DFT results

| crystal | symmetry | method | a-axis length [angstrom] | cell length c [angstrom] | D_calc [g/cc] | ⟨d_NN⟩ [angstrom] |
|---|---|---|---|---|---|---|
| BaCdOSe | P6_3mc, hexagonal | r2SCAN | 4.308 | 12.67 | 5.620 | 2.379 |